Calculated properties

formula; case; theory; remark; transition-state level on the energy profile, with the gas-phase reactant as zero [eV]
dissociation of adsorbed NH3 into adsorbed NH2 and H on Ru(0001) with 1.3 preadsorbed Cp ligands per nm²; 1.59 nm² cell; r2SCAN+rVV10//rev-vdW-DF2; "the same calculation in rev-vdW-DF2 missed its lab check on clean surfaces' barriers; any barrier to entering the layer is left out"; 0.10
the reaction MoOCl4* → MoOCl3* + Cl* on Mo(110) precovered with 10.7 O per nm²; 1.12 nm² cell; rev-vdW-DF2; "this method missed its lab check on clean surfaces' barriers; the layer has a lower arrangement that the search missed; the barrier may be far too high, as the path may not begin at the reactant's lowest pose; the layer rearranges into a higher form than its reference, and a lower one may exist; a lower path, on which other bonds change too, may exist"; -2.50